First-principles data

According to r2SCAN+rVV10, adsorbed SiH₂I₂ on bare Pt(111) (coverage 0.94 per nm², reacted: split into SiH (on Pt), H (on Pt) and 2 × I (on Pt), 1 Si-H and 2 I-Si bonds opened) has a net Bader charge of the original adsorbate species of 1.74 e and a work function change upon adsorption of -1.10 eV.